| Crystal | Case | Functional | Remark | Result |
|---|---|---|---|---|
| near-interfacial V_O in an amorphous HfO2/InGa3Zn2O8 bilayer, both layers amorphous | a-HfO2 side, 0.9 Å from interface 2, local coordination 2 Hf + 1 Zn, Fermi level at the valence band maximum of a-InGa3Zn2O8, O2 molecule reference | r2SCAN | one site in one model; not checked against measurements | defect formation energy in charge state +1 2.87 eV |
| a free-standing (011) film of 7 cation layers cut from antipolar orthorhombic (Pbca) Hf0.5Zr0.5O2 | indexed on a 10.0 × 5.2 × 5.1 Å cell, Hf and Zr in alternate planes, bare | r²SCAN on r²SCAN+rVV10 geometries | not checked against measurements | surface energy (mean of both faces) 1.80 J/m^2; relative energy ΔE referenced to monoclinic P21/c bulk 627.5 meV per cation; energy of the uncleaved crystal above the bulk monoclinic phase (space group P21/c) 40.9 meV per cation; magnitude of the vacuum-level step across the film 0.04 eV |
| indium(III) antimonide (InSb) | P-for-Sb substitution (P_Sb), atoms exchanged with reservoirs of the pure elements | r²SCAN+rVV10 with HSE06 band edges | an unsure finite-size correction; not checked against measurements | defect formation energy at mid-gap -0.02 eV; favored charge state for the Fermi level at the gap center 0.00 e |
| indium gallium oxide (amorphous, 3 In per 1 Ga) | In atom (bonded to 6 O at 2.04 to 2.30 Å), non-defective cell, melt-quench realization 3 | LAK on r²SCAN geometries | such values missed their lab check, which had only other elements; a learned potential made the glass | indium-115 quadrupolar coupling C_Q 201 MHz |
| additional rhodium atom in the amorphous Ru80P20 matrix | geometry-optimized from the largest cavities, site average | r2SCAN | a learned potential made the glass | net Bader charge on Rh in the relaxed resting position -0.16 e; Rh Bader volume at the local minimum 14.0 Å^3; Rh magnetic moment at the energy minimum 0.0 μB; shortest interatomic distance from Rh after relaxation 2.34 angstrom |
| a-InGaZnO4 (cooling rate 270 K/ps) | O atom (bonded to 2 In and 1 Ga; 3.67 Å from the defect) at an O vacancy (charge +2; the missing O was bonded to 1 In and 3 Zn; nearest metals Zn at 1.9 Å, Zn at 2.1 Å, In at 2.6 Å, Zn at 2.9 Å and Ga at 3.3 Å) | r2SCAN | such values missed their lab check; a learned potential made the glass; includes a lasting rearrangement of the glass | ¹⁷O quadrupolar coupling constant C_Q 4.39 MHz; EFG asymmetry parameter η 0.70 |
| aqueous conversion of [Bi(H2PO4)(H2O)7]²⁺ (square antiprismatic, singlet, ligand bound by 1 phosphoryl O, protonated at phosphoryl O ×2) to [Bi(H2PO4)(H2O)6]²⁺ (capped trigonal prismatic, singlet, ligand bound by 1 phosphoryl O, protonated at phosphoryl O ×2) | balanced by liquid water; ligand, in any protonation state: phosphate | PBE0-D3(BJ)/SMD//B3LYP-D4 with no outer waters | not checked against measurements | ΔG⦵ at 25 °C 0.1 kJ/mol |
| fcc Cu Σ9 (221)[1-10] symmetrical tilt grain boundary with Ag impurity | 1 solute atom per 0.77 nm² | r2SCAN | this method missed its lab check | ΔE_seg for the most stable segregation site, bulk Cu substitutional reference (negative = attractive) -0.24 eV |